First-principles data

Formula & Symmetry & Method & Net magnetic moment [μB/atom] \\
\hline
SrP2O6 & P21/c & r2SCAN meta-GGA & 0.00 \\
Y₂Zr₃Si₄ & P2₁/c & r2SCAN meta-GGA & 0.00 \\